We ran r2SCAN meta-GGA on Ba-site Ta (Ta_Ba) in tetragonal perovskite BaTiO₃ (remark: the perfect host is probably unstable at 0 K; the spin is unsure) and found that its unpaired electrons (charge +3) is 0.0 and its unpaired electrons (charge +2) is 1. We ran r2SCAN meta-GGA on I on Si's site in diamond cubic Si (Fd-3m) and found that its unpaired electrons (charge +2) is 1, its unpaired electrons (charge +1) is 0.0, its unpaired electrons (charge 0) is 1, its local moment on the I atom (charge +2, in its PAW sphere) is 0.05 μB and its local moment on the I atom (charge 0, in its PAW sphere) is 0.07 μB. We ran r2SCAN meta-GGA on N-site Si (Si_N) in monoclinic ScAl₇N₈ (Cm, monoclinic) (an ordered alloy, on the 2a site with 4 Al neighbours at a mean 1.94 Å) (remark: the spin is unsure) and found that its unpaired electrons (charge +5) is 0.0, its unpaired electrons (charge +1) is 2, its unpaired electrons (charge 0) is 1, its unpaired electrons (charge -1) is 0.0, its local moment on the Si atom (charge +1, in its PAW sphere) is 0.44 μB and its local moment on the Si atom (charge 0, in its PAW sphere) is 0.21 μB. We ran r2SCAN meta-GGA on an interstitial W atom (Wᵢ) in sapphire (Al₂O₃) (remark: the spin is unsure; a lower state may be missing; the guest may have taken a host atom's site) and found that its unpaired electrons (charge +5) is 1, its unpaired electrons (charge +4) is 2, its unpaired electrons (charge +3) is 3, its local moment on the W atom (charge +5, in its PAW sphere) is 0.84 μB, its local moment on the W atom (charge +4, in its PAW sphere) is 1.69 μB and its local moment on the W atom (charge +3, in its PAW sphere) is 2.51 μB. When Se-site As (As_Se) in rhombohedral InSe (on the 3a site with 3 In neighbours at a mean 2.65 Å) is calculated with r2SCAN+rVV10, the unpaired electrons (charge 0) is 1, the unpaired electrons (charge -1) is 0.0 and the local moment on the As atom (charge 0, in its PAW sphere) is 0.09 μB. We ran r2SCAN meta-GGA on Ge-site Zn (Zn_Ge) in quartz-type GeO₂ (remark: the spin is unsure) and found that its unpaired electrons (charge 0) is 2, its unpaired electrons (charge -1) is 1 and its unpaired electrons (charge -2) is 0.0. We ran r2SCAN meta-GGA on Ti-site Ce (Ce_Ti) in anatase TiO₂ (I4₁/amd, tetragonal) and found that its unpaired electrons (charge +3) is 1, its unpaired electrons (charge +2) is 0.0, its unpaired electrons (charge 0) is 0.0 and its local moment on the Ce atom (charge +3, in its PAW sphere) is 0.00 μB. When an interstitial Fe atom (Feᵢ) in zinc-blende AlAs (F4̄3m, cubic) is calculated with r2SCAN meta-GGA (remark: a lower state may be missing), the unpaired electrons (charge +2) is 4, the unpaired electrons (charge +1) is 3, the unpaired electrons (charge 0) is 2, the local moment on the Fe atom (charge +2, in its PAW sphere) is 3.15 μB, the local moment on the Fe atom (charge +1, in its PAW sphere) is 2.76 μB and the local moment on the Fe atom (charge 0, in its PAW sphere) is 2.12 μB. We ran r2SCAN meta-GGA on an interstitial Ti atom (Tiᵢ) in monoclinic ZrO₂ (remark: the spin is unsure; a lower state may be missing) and found that its unpaired electrons (charge +4) is 0.0, its unpaired electrons (charge +3) is 1, its unpaired electrons (charge +2) is 0.0, its unpaired electrons (charge +1) is 1, its unpaired electrons (charge -1) is 1 and its unpaired electrons (charge -2) is 0.0. We ran r2SCAN+rVV10 on Cd-site Sn (Sn_Cd) in wurtzite CdS and found that its unpaired electrons (charge +2) is 0.0, its unpaired electrons (charge +1) is 1, its unpaired electrons (charge 0) is 0.0 and its local moment on the Sn atom (charge +1, in its PAW sphere) is 0.19 μB. When an interstitial P atom (Pᵢ) in B-Nb₂O₅ (C2/c, monoclinic) is calculated with r2SCAN meta-GGA (remark: the spin is unsure; a lower state may be missing), the unpaired electrons (charge +5) is 0.0 and the unpaired electrons (charge +4) is 1. When Rh on La's site in hexagonal La2O3 (P-3m1) is calculated with r2SCAN meta-GGA (remark: the spin is unsure), the unpaired electrons (charge -2) is 0.0, the unpaired electrons (charge -4) is 0.0, the local moment on the Rh atom (charge +5, in its PAW sphere) is 1.41 μB, the local moment on the Rh atom (charge +3, in its PAW sphere) is 1.56 μB, the local moment on the Rh atom (charge +2, in its PAW sphere) is 1.30 μB and the local moment on the Rh atom (charge +1, in its PAW sphere) is 1.85 μB. We ran r2SCAN meta-GGA on Sn on Ca's site in CaF2 (Fm-3m) and found that its unpaired electrons (charge +2) is 0.0, its unpaired electrons (charge 0) is 0.0, its unpaired electrons (charge -2) is 0.0, its unpaired electrons (charge -3) is 1, its unpaired electrons (charge -4) is 0.0 and its local moment on the Sn atom (charge -3, in its PAW sphere) is 0.34 μB. We ran r2SCAN meta-GGA on Sr-site Mo (Mo_Sr) in cubic SrTiO₃ (remark: the spin is unsure) and found that its unpaired electrons (charge +4) is 0.0, its unpaired electrons (charge +3) is 1, its unpaired electrons (charge +2) is 2, its local moment on the Mo atom (charge +3, in its PAW sphere) is 0.87 μB and its local moment on the Mo atom (charge +2, in its PAW sphere) is 1.69 μB. We ran r2SCAN meta-GGA on Mg-site Sr (Sr_Mg) in periclase (MgO) and found that its unpaired electrons (charge +1) is 1 and its unpaired electrons (charge 0) is 0.0. When an interstitial Al atom (Alᵢ) in ferroelectric LiTaO₃ (R3c, rhombohedral) is calculated with r2SCAN meta-GGA (remark: a lower state may be missing; the guest may have taken a host atom's site), the unpaired electrons (charge +3) is 0.0.